DFT results

## dissociative attachment process e + SiCl2BrI → Br + SiCl2I⁻ in the gas phase
ωB97M-V//ωB97X-D3(BJ) results
remark: not checked against measurements
thermochemical threshold at 0 K: 0.62 eV

## elementary step CH3C(CH2)C(CH2)CH2* + * → CH3C(CH)C(CH2)CH2* + H* on Ru(10-15)
harmonic transition-state theory on rev-vdW-DF2 results
remark: this method missed its lab check on barriers
200 °C forward rate constant, log10(k/s⁻¹): 7.7
300 °C forward rate constant, log10(k/s⁻¹): 8.7
400 °C forward rate constant, log10(k/s⁻¹): 9.3
base-10 logarithm of the per-site reverse rate constant in s⁻¹ at 300 °C and unit coverages: 6.1

## complex of chlorine with a Si dangling bond (back-bonded to 2 Si + 1 O) in the near-interface region of Al2O3 on Si(001), 0.6 Å into the Si from interface 2, the lower (001) face of Si against Al2O3
HSE06 results
remark: one site in one model; the site was built around H, so may be tight; a lower structure may be missing; not checked against measurements
energy of passivation with Cl2 molecules as the source or sink of atoms (E_F midway between the Si VBM and CBM, negative if exothermic): -2.76 eV
reaction energy ΔE of defect + HCl → passivated defect + 1/2 H2 (Fermi level at Si midgap, negative when exothermic): -1.78 eV

## gaseous Ge(OH)(OtBu), name: (tert-butoxo)(hydroxo)germanium
ωB97M-V without VV10//ωB97X-D3(BJ) results
permanent dipole moment: 2.43 D

## pristine monoclinic ZrO2(-111), surface Zr atom (bonded to 7 O, and to F of the adsorbate; 1.4 Å below the adsorbate-free surface's top heavy atom) beside reacted hexafluorobutadiene (split into C4F4 (on O and Zr) and 2 × F (on Zr)), coverage 0.75 per nm²
PBEsol ΔSCF on r2SCAN+rVV10 geometries results
remark: its lab check passed, but had no case like this; its calibration, in a metal, may not carry over; other products may be lower; less sure for a transition metal in a compound
Zr 3d5/2 XPS peak position on a binding-energy scale zeroed at the adsorbate-free surface's vacuum level and calibrated with one measured line: 186.30 eV

## gas-phase dissociative electron attachment e⁻ + Mg(NH2)(NEtMe) → Mg(NH2) + NEtMe⁻
B2GP-PLYP-D3(BJ)//ωB97X-D3(BJ) results
remark: not checked against measurements
thermochemical threshold at 0 K: 2.38 eV

## WSe2/MoSe2/WSe2 van der Waals heterostructure with the stacking sequence AbA/BcB/AbA, sites lettered from the bottom, anions in capitals, strained to a common lattice
optB86b-vdW results
remark: not checked against measurements
in-plane lattice constant: 3.295 angstrom
interlayer binding energy per interface: 24.95 meV/Å²
ΔV (top vacuum − bottom vacuum): 0.0 mV
out-of-plane polarization P_2D (positive upward): 0.000 pC/m

## bare Pt(111), O atom (in MoO2; bonded to Mo; one of 2 alike) of the adsorbed product of the step MoO2Cl* → MoO2* + Cl* (earlier: MoO2Cl2 dissociates at its bond to Cl), coverage 0.94 per nm²
RPBE ΔSCF on r2SCAN+rVV10 geometries results
remark: its lab check passed, but had no case like this; the program warned about the relaxation's electronic state; the product may have lower forms
O 1s XPS peak position on a Fermi-referenced binding-energy scale calibrated with one measured line: 529.12 eV

## α-SiO2(0001) (quartz) bearing 9.7 geminal Si-OH groups per nm², ordered monolayer of the aminosilane C10H17NSi (O-H* + R-SiMe2(NMe2) → O-SiMe2R* + HNMe2, R = phenyl)
optB88-vdW on rev-vdW-DF2 geometries results
remark: this kind of calculation missed its lab check; at one density or more, includes a rearrangement of the surface
grafting density σ with minimum energy per molecule (σ = 1.95, 2.44 or 3.25): 1.95 molecules/nm²

## aqueous cleavage of the Ge-Ge bond of GeH3-GeH3 (a cluster model of germanium) by OH⁻, 3 further explicit waters, etchant at 1 mol/L, direct path with no adduct
DLPNO-CCSD(T)/CBS//B3LYP-D4 plus ωB97M-V/SMD solvation results
remark: this method missed its lab check
Gibbs free energy of the reactant complex relative to the separated reactants at 25 °C: 33.6 kJ/mol
Gibbs free energy of TS1 (Ge–O formation, Ge–Ge cleavage and H transfer) relative to the separated reactants at 25 °C: 98.5 kJ/mol
Gibbs free energy of the intermediate (bond cleaved, new group on the central atom) relative to the separated reactants at 25 °C: 78.9 kJ/mol
relative free energy of the second transition structure (H transfer) at 25 °C, with the sum of the isolated reactants set to zero: 105.2 kJ/mol
G_rel of the product complex (25 °C, reference: infinitely separated reactants): 35.0 kJ/mol

## OH* → H* + O* step on Si-terminated RhSi(011), a MnP-type structure indexed with b < a < c
harmonic transition-state theory on optB88-vdW//rev-vdW-DF2 results
remark: the same calculation in rev-vdW-DF2 missed its lab check on barriers
200 °C forward rate constant, log10(k/s⁻¹): -2.2
300 °C forward rate constant, log10(k/s⁻¹): 0.4
400 °C forward rate constant, log10(k/s⁻¹): 2.2
base-10 logarithm of the per-site reverse rate constant in s⁻¹ at 300 °C and unit coverages: 8.8

## La-substituted wurtzite Al0.75Sc0.25N (8.33% cation-site substitution), (0001) film at +2% biaxial strain, one quasi-random Al32Sc12La4N48 cell, uniform polarization reversal through the layered hexagonal structure
r2SCAN+rVV10 results
remark: not checked against measurements
polarization switching barrier: 227.4 meV per formula unit
ΔE between final and initial polarization states, E_final − E_initial, with dopants kept on their original sites: 25.0 meV per formula unit
c-axis spontaneous polarization, half the polarization change on switching: 99.1 μC/cm2